Computed values

| compound | symmetry | case | theory | result |
|---|---|---|---|---|
| cubic LiZrRhSn | F-43m | - | BEEF-vdW | formation energy -0.73 eV per atom |
| MnFe2Al3 | P4/mmm | at 4 GPa | WC | magnetic moment 0.54 μB per atom |
| ZnSbInS4 | Imma | - | HSE06 | calculated band gap 0.93 eV |
| GaAl3N3P | Cm | - | HSE12 | calculated smallest direct gap 1.017 eV |
| LiCu2SbS4 | I-42m | - | HSE06 | formation energy -0.54 eV per atom |
| V2CuC | R3m | on the lattice of V2RhC | HSE06 | density of states within about 0.2 eV of the Fermi level 0.647 states/eV per atom; mean Fermi velocity 3.368 10⁵ m/s |
| MgHg2Zn2Se5 | I-4m2 | - | PBEsol | electron effective mass 0.04 electron masses |
| gamma-H2CdO2 | - | - | HSE06 | calculated smallest direct gap 3.548 eV |
| orthorhombic NiSbSe | Pmn21 | - | PBEsol | calculated band gap 0.00 eV |
| C14 Be2W | - | - | HSE06 | density of states within about 0.4 eV of the Fermi level 0.184 states/eV per atom |
| In3NAsSb | P3m1 | +0.5% uniaxial strain along [1-100] | PBEsol | volume 25.4 Å³ per atom |
| orthorhombic TaRuPtCu | Pmmm | - | HSE06 | density of states within about 0.2 eV of the Fermi level 0.128 states/eV per atom |
| hexagonal Os2B3 | P63/mmc | - | SCAN+rVV10 | formation energy -0.21 eV per atom |
| rhombohedral Ca3GeN3 | R-3 | - | HSE06 | volume 16.1 Å³ per atom |
| triclinic CsSiS3 | P-1 | -0.75% axial strain in the [100] direction | r²SCAN | lowest optical phonon at the zone centre (negative if imaginary) 52.57 cm⁻¹; mean electronic relative permittivity 4.240; long-wavelength refractive index (mean over directions) 2.059 |
| BiSBr | P21/m | - | HSE06+D3 | lowest optical phonon at the zone centre (negative if imaginary) 33.25 cm⁻¹ |